Computed values

[PBEsol] Ti4MnRh3 (110) surface (space group P4/mmm, #123), 6.3 Å thick: surface energy σ = 2.4 J m⁻²